Q: What does r²SCAN give for a Zn atom (bonded to 4 O; 3.77 Å from the defect) at an O vacancy holding one H (charge -1; as H on metal; the missing O was bonded to 3 In and 1 Zn; nearest metals In at 1.7 Å, Zn at 2.0 Å, In at 2.5 Å, In at 2.7 Å and In at 2.8 Å) in amorphous InGaZnO4 of low density (5.53 g/cm³) (remark: such values missed their lab check; a learned potential made the glass; it may ionize in a larger cell; metals trap two of the electrons, and in HSE06 such forms are almost never as stable as charge +1; the sign means little, as η is near 1)?
A: The ⁶⁷Zn quadrupolar coupling constant C_Q is -21.0 MHz and the η_Q is 0.92.